N2* → 2 N* on F-precovered Mo(110) (10.7 F/nm²), lateral cell area: 1.12 nm² | harmonic transition-state theory on RPBE//rev-vdW-DF2 (remark: the layer rearranges into a higher form than its reference, and a lower one may exist; the layer has a lower arrangement that the search missed) | log10 of the forward rate constant in s⁻¹ (200 °C) 4.7 | log10 of the forward rate constant in s⁻¹ (300 °C) 6.2 | log10 of the forward rate constant in s⁻¹ (400 °C) 7.3 | log10 of the backward rate constant in s⁻¹ (300 °C, per site at unit coverages) -11.3
MgCp2 adsorbed on TiN(111), with a full layer of O in the places of the next N, undissociated, 1.08 molecules/nm² | rev-vdW-DF2 (remark: not checked against measurements; an idealized termination) | adsorption energy (negative if bound) -0.45 eV
the reaction RhCl2* → RhCl* + Cl* on Al/Rh-terminated RhAl(110) | harmonic transition-state theory on RPBE//rev-vdW-DF2 | log10 of the forward rate constant in s⁻¹ (200 °C) 9.6 | log10 of the forward rate constant in s⁻¹ (300 °C) 10.2 | log10 of the forward rate constant in s⁻¹ (400 °C) 10.6 | log10 of the backward rate constant in s⁻¹ (300 °C, per site at unit coverages) 11.4
perovskite CaTiO3 with 1 Mg substituting for Ti and 1 O vacancy per 8 formula units, relaxed to zero stress, lowest-energy configuration sampled, SG P1 | r2SCAN+rVV10 (remark: not checked against measurements) | largest displacement of O from its ideal site 0.55 Å
an isolated pair of neutral Re and Bi atoms, lowest electronic state found, head-on collision, by centre-of-mass energy | scalar-relativistic MP2 (remark: not checked against measurements; lacks spin-orbit coupling, which matters here) | distance of closest approach (at 1 eV) 2.085 Å | distance of closest approach (at 3 eV) 2.006 Å | distance of closest approach (at 10 eV) 1.821 Å | distance of closest approach (at 30 eV) 1.601 Å | distance of closest approach (at 100 eV) 1.308 Å
the gas-phase reaction SiMe(OMe)3 + H2O → Si(OH)(OMe)3 + CH4 | r2SCAN-D4//PBE0-D3(BJ) | reaction enthalpy at 298 K -114.2 kJ/mol
N2 substituting for Se in freestanding monolayer 2H-WSe2 | r2SCAN+rVV10 (remark: the same atoms are lower as another defect; a lower bound, as the guest's own compounds aren't counted; not checked against measurements) | formation energy when neutral (W-rich, with N from N2 gas) 2.18 eV | formation energy when neutral (Se-rich, with N from N2 gas) 2.99 eV
amorphous phase of In-Ga-Zn-O with 2:1:1 cation stoichiometry, O atom (bonded to 2 In and 1 Ga at 1.87 to 2.20 Å), pristine structure from quench run 2 | LAK on r2SCAN geometries (remark: such values missed their lab check; a learned potential made the glass) | quadrupole coupling C_Q of ¹⁷O 4.12 MHz
cleavage of the CF3CH–F bond in gas-phase CF3CHF, parent molecule: 1,2,2,2-tetrafluoroethyl radical | B2GP-PLYP-D3(BJ)//ωB97X-D3(BJ) (remark: not checked against measurements) | bond dissociation energy at 0 K 5.12 eV
BN [F-43m], Mg_{i} center, defects of charge +2 at 1 × 10²⁰ cm⁻³, no scattering by free electrons or holes | HSE06 (partly with r2SCAN force constants) + T-matrix and Boltzmann transport (remark: the same calculation in r2SCAN missed its lab check on dopants that give free carriers; the defect's scattering is probably a little low; from a small supercell, whose images affect the defect strongly) | lattice thermal conductivity at 300 K (with only the defect's force-constant change, as if it had no mass) 367 W/(m K)
gas-phase dissociative electron attachment e⁻ + tBuCOOH → CH3C(CH2)(CH3)C(O)OH + H⁻, parent molecule: pivalic acid | ωB97M-V//ωB97X-D3(BJ) (remark: not checked against measurements) | thermochemical threshold energy at 0 K 3.58 eV
bare Ru(0001) surface, tetrakis(dimethylamido)hafnium adsorbed on a full inhibitor layer of benzotriazole (bound by benzotriazole → C6H5N3*; 1.9 per nm²), less one molecule per cell,, 1.57 nm² supercell, gas pressure 10 Pa | transition-state theory on rev-vdW-DF2//r2SCAN+rVV10 (remark: not checked against measurements; with estimated vibrations) | log10 of the equilibrium fractional coverage by the intact molecule, ignoring reactions (250 °C) -0.2